According to SevenNet-l3i5 (machine-learned potential), CoPt2Cu (Pmmm) has an atomic volume of 13 Å³ per atom.
According to DFT-LDA, VTa2C3 (Immm, #71) has an enthalpy of formation of -0.6 eV/atom.
At the r²SCAN level, a neutral Nb antisite on the W site (Nb_{W}) in WNbSe4 (P-6m2, #187) (relative to the pure elements, supercell of 24 atoms) (remark: doubtful: it includes the strain energy of another functional's geometry) shows a formation energy of -1.0 eV.
According to GGA-PBEsol, Pd3W3SiGe2 (P-6, #174) has a density of electronic states g(E) within roughly 0.4 eV on either side of the Fermi level of 0.614 states/eV per atom.
According to GGA-PBE, the (311) cubic strontium fluoride surface (Fm-3m, #225) (slab thickness = 5.3 Å) has an E_surf of 0.9 J/m2. As measured, SrF2 (fluorite, Fm-3m) has a surface energy of 0.356 J/m² (controlled cleavage).
At the GGA-PBEsol level, a slab model of the (0001) surface of cerium(III) oxide (t ≈ 12 Å, outermost O atoms replaced with S) shows a net spin moment of 0.4 μ_B/atom.
According to PET-OMat-S (machine-learned potential), ordered Cd0.5Hg0.5S0.5Te0.5 (R3m, #160) has an atomic volume of 32 Å³ per atom.
At the r²SCAN level, the neutral Ag vacancy (V_{Ag}) in AlCuAg (Imm2, #44) (supercell size: 27 atoms) shows a density of electronic states g(E) within roughly 0.4 eV on either side of the Fermi level of 0.235 states/eV per atom.
According to GGA-PBEsol, Pb8PtPd (C222, #21) has an atomic volume of 27 Å³ per atom.
At the r²SCAN level, rutile-type ruthenium dioxide shows a density of electronic states g(E) within roughly 0.2 eV on either side of the Fermi level of 0.478 states/eV per atom.
According to rVV10, the neutral Se vacancy (V_{Se}) (site 3 of 3) in ordered ZrS0.5Se0.75Te0.75 (P3m1, #156) (supercell size: 48 atoms) has a calculated energy separation between the highest filled and lowest empty states of 0.000 eV.
According to r2SCAN+D3(BJ), a 2D form of copper indium telluride (P-4m2, #115) (layer count 3) has an ionization potential of 4.6 eV.